We ran r²SCAN on nitrogen interstitial at the Σ5 (310)[001] symmetric tilt GB in NiAl (CsCl structure type) (most favorable segregation site, 1 solute per 0.78 nm²) and found that its minimum N-Al distance from the solute is 1.80 Å, its minimum N-Ni distance from the solute is 2.03 Å, its Bader charge on the N solute atom is -2.16 e and its Voronoi volume of the N solute is 9.5 Å3.